DFT results

Formula	Symmetry	Functional	Result
Ti2Mg2CaO7	Imm2, orthorhombic	r²SCAN	average Bader charge of Ca 1.64 e; average Bader charge of Mg 1.75 e; average Bader charge of Ti 2.30 e; average Bader charge of O -1.39 e
Na3AsF6	P2_1/c, monoclinic	r²SCAN	4s orbital population per As atom (occupied states) 1.8; barycentre of the filled part of the As 4s band referenced to the valence band edge E_v -7.19 eV; 4p orbital population per As atom (occupied states) 1.2; barycentre of the filled part of the As 4p band referenced to the valence band edge E_v -5.48 eV; 2p orbital population per F atom (occupied states) 5.7; barycentre of the filled part of the F 2p band referenced to the valence band edge E_v -3.61 eV